## Cr$_{7}$Se$_{8}$ (space group C2/m, #12)
DFT (r2SCAN) results
magnetic moment per atom: 1.73 Bohr magnetons per atom